First-principles data

Crystal; Space group; Case; Theory; Remark; Result
the gas-phase protolysis Mo(CH2CHCH2)Cp(CO)2 + CH3OH → Mo(CH2CHCH2)(CH3O)(CO)2 + CpH; -; -; PW6B95-D3(BJ)//ωB97X-D3(BJ); "the same calculation in ωB97M-V missed its lab check on activation energies; the saddle lies below the separated products; part of the path wasn't followed, so the barrier may be higher"; ΔH‡(298 K) relative to separated reactants on the singlet surface 149.7 kJ mol⁻¹
tetragonal BaTiO3; P4mm; Mg on Ti's site; HSE06 hybrid DFT; the perfect host is probably unstable at 0 K; "nearest-neighbor Mg-O distance (charge state +1) 1.92 Å; Mg off-site displacement, q = +1 0.53 Å; nearest-neighbor Mg-O distance (charge state -2) 2.09 Å; Mg off-site displacement, q = -2 0.07 Å"
monoclinic HfO₂; -; C(O), charge +1, spin 1/2, on the O site with 3 Hf at a mean 2.08 Å, about C1 symmetry, nucleus: Hf with 7 O at 2.04 to 2.24 Å, 3.14 Å from the atom with the most spin; r²SCAN on HSE06 geometries; the isotropic part lacks core polarization; "isotropic component of the ¹⁷⁷Hf hyperfine tensor 26.4 MHz; ¹⁷⁷Hf anisotropic hyperfine parameter b (A∥ = a + 2b) 1.64 MHz"
NiSi; Pnma; randomly placed interstitial O atoms, 3.1 per 100 lattice sites; DFT (PBEsol); a cell changed shape, which a film might not allow; "ρ 6.01 g/cm3; volume change relative to the perfect crystal with the same number of lattice sites (uncertainty at least 0.5 percentage points) 2.5 %"
Mo(110) surface with a 1/2 ML (2×1) oxygen overlayer in threefold sites; -; "surface Mo atom (bonded to 2 O and 10 Mo, and to Cl of the adsorbate; 1.1 Å below the adsorbate-free surface's top heavy atom) beside reacted BCl3 (split into BCl2 (on Mo and O) and Cl (on Mo)), adsorbed at an areal density of 0.89/nm²"; r²SCAN ΔSCF on r²SCAN+rVV10 geometries; "its lab check passed, but had no case like this; other products may be lower"; "Mo 3d5/2 binding energy (referenced to the Fermi level, calibrated to one measured line) 228.34 eV; Mo 3d5/2 relative binding energy (substrate line set to zero) 0.44 eV; initial-state contribution to the Mo 3d5/2 core-level shift relative to the substrate peak 0.57 eV; Mo 3d5/2 core-level shift from the substrate line (final-state part only) -0.13 eV"
cyclo[C(CH₂CH₃)(SiI₃)CHCHCHCH](ad) → C2H5C5H4(ad) + SiI₃(ad) step on the Si termination of IrSi(011) (unit cell with b < a < c); -; -; r²SCAN+rVV10//rev-vdW-DF2; the same calculation in rev-vdW-DF2 missed its lab check; "E_TS − E_IS, with the adsorbed reactant as initial state 1.29 eV; transition-state energy relative to the gas-phase reactant -0.98 eV"
the gas-phase dissociation MoH2F3⁺ (rearranged) → MoH2F2⁺ (rearranged) + F; -; -; ωB97M-V//ωB97X-D3(BJ); not checked against measurements; dissociation energy (T = 0 K) 4.42 eV
a-Si₃N₄ with an areal density of 4.3 per nm² for NH₂ and 4.3 per nm² for NH; -; "reaction [C2H3O2]* + RuCpEt(CO)2 → [C2H3O2]Ru(C5H5)Et(CO)* + CO (RuCpEt(CO)2 = dicarbonyl(cyclopentadienyl)(ethyl)ruthenium) at a full inhibitor layer of acetic acid (bound by AcOH + NH2* → C2H3O2* + NH3; 4.3 per nm²), less one molecule per cell,, in-plane cell area 1.16 nm², pressure of the gas 10 Pa"; transition-state theory on ωB97M-V//r²SCAN+rVV10; "not checked against measurements; an unconfirmed saddle; its edge-sharing tetrahedra may be unusually reactive; one patch of a glass that a learned potential made; the slab has a lower form; with estimated vibrations"; common logarithm of the forward reaction rate coefficient (per second, from the adsorbed state) at 250 °C -14.8
reaction IrO(EtCp)* → IrO* + (EtCp)* on Ir(211); -; -; rev-vdW-DF2; this method puts whole depositions too far uphill; ΔE_rxn (species adsorbed separately) -1.00 eV
splitting of chemisorbed OSiO into adsorbed SiO and an oxygen adatom on Al-terminated Al₃Ti(110); -; -; RPBE//rev-vdW-DF2; the surface itself rearranges; E_TS − E_IS, with the adsorbed reactant as initial state 0.37 eV
IrAl; #221; suspended (110)-oriented film, 0.64 nm in thickness,, d = 3 ML, current parallel to [1-10], T = 300 K; PBEsol + non-self-consistent spin-orbit coupling on rescaled r²SCAN geometries; not checked against measurements; "ballistic-limit G/W (chemical potential shift Δμ = -0.2 eV) 5.41 G₀/nm; ballistic-limit G/W (chemical potential shift Δμ = -0.1 eV) 5.28 G₀/nm; ballistic-limit G/W (chemical potential shift Δμ = +0.1 eV) 5.11 G₀/nm; ballistic-limit G/W (chemical potential shift Δμ = +0.2 eV) 5.33 G₀/nm"
Sn adatom on a freestanding GaS monolayer; -; -; rev-vdW-DF2; such values missed their lab check; "E(+2/+1) - E_VBM 0.05 eV; E_CBM - E(+2/+1) 2.38 eV; absolute (+2/+1) transition level (vacuum level = 0) -6.40 eV; E(+1/0) - E_VBM 1.46 eV; E_CBM - E(+1/0) 0.96 eV; absolute (+1/0) transition level (vacuum level = 0) -4.98 eV"